Calculated properties

When the gas-phase reaction As(iPr)3 → AsH(iPr)2 + propene is calculated with CCSD(T)//PBE0-D3(BJ) (remark: not checked against measurements), the ΔH^‡(298 K), single step is 257.7 kJ/mol. When an additional rhodium atom in the amorphous GeSe2 matrix (charge state q = -1, electron chemical potential at midgap, average over the cells' most stable sites) is calculated with DD-PBE0 on r²SCAN geometries (remark: not checked against measurements; a learned potential made the glass; the guest binds to a flaw of the glass in some cells), the solution energy relative to a free rhodium atom is -5.57 eV.